Calculations on CuGaSeS (I2_12_12_1, no. 24) with r2SCAN's bands fitted to HSE06's (with spin-orbit coupling) yield an electronic band gap used (HSE06 hybrid functional, spin-orbit effects included) of 1.72 eV. Calculations on OsSb2 (Pnnm) (element: Sb) with PBEsol, harmonic yield a PBEsol frequency of the lowest zone-center optical mode (imaginary given as negative) of 93 cm-1, a PBEsol maximum zone-center phonon frequency without the nonanalytic term of 233 cm-1, a minimum phonon wavenumber over wave vectors that double the unit cell (DFT-PBEsol, negative when imaginary) of 56 cm-1, a most negative phonon frequency (PBEsol, 0 if no imaginary modes) of 0 cm-1, an upper edge of the PBEsol phonon spectrum of 240 cm-1 and an average phonon frequency (PBEsol) of 154 cm-1. Calculations on CaMn3O4 (Pm-3m, no. 221) with r2SCAN+U yield a shear modulus of elasticity of 77 GPa and a Young's modulus E of 197 GPa. Calculations on BeGeN2 (P-4m2, no. 115) (carriers: holes) with PBEsol, with HSE06's band energies yield a full-matrix-element hole mobility along the axis where it is largest of 190 cm²/(V s), a basal-plane hole mobility (tetragonal, trigonal or hexagonal crystal) of 140 cm²/(V s), a c-axis hole mobility (tetragonal, trigonal or hexagonal crystal) of 190 cm²/(V s), a weighted hole mobility μ(m*_DOS/me)^(3/2) of 130 cm²/(V s), a momentum scattering time of holes of 75 fs and an absolute value of the Seebeck coefficient S at p = 10¹⁸ cm⁻³ (p-type, same model) of 460 μV K⁻¹. With DFT (r2SCAN), we obtain for La6IrO12 (R-3, no. 148) a phonon mean free path at 50% cumulative lattice thermal conductivity at 300 K (BTE, r2SCAN) of 37.8 nm, a four-phonon (4ph) share of scattering among the phonons responsible for heat transport at 300 K from the Peierls–Boltzmann equation in r2SCAN of 4.8 % and a ratio of lattice thermal conductivity to coefficient of linear thermal expansion at 300 K (r2SCAN) of 0.46 MW/m. With DFT (r2SCAN), we obtain for Al4BiSb3 (R3m) (temperature: 300) a κph ∥ c (300 K, BTE, r2SCAN) of 17.82 W m-1 K-1. Calculations on MnAl4As2P2Se (Imm2) with hybrid DFT (HSE06) yield a magnetic moment per atom of 0.0 μ_B/atom. With hybrid DFT (HSE06), we obtain for Ca2CdO2Cl2 (C2/m, no. 12) a calculated minimum direct energy gap of 5.00 eV, a mass density of 3.47 g/cm3 and a decomposition energy (negative if stable) of -2 meV/atom. Calculations on Zr3Nb2MoC6 (R3m, no. 160) with linear response in r2SCAN yield a total EPC strength of 0.66. With DFT (r2SCAN), we obtain for Cu3ZnScTe4 (P-43m, no. 215) an atomic volume of 25 Å³ per atom. Calculations on CdAl3Sb4 (I-42m, no. 121) with DFT (r2SCAN) yield a magnetic moment per atom of 0.0 μ_B/atom. With DFT (r2SCAN), we obtain for a 2H-LiNbS2(0001) slab (remark: may be polar) a surface energy of 1.3 J/m^2.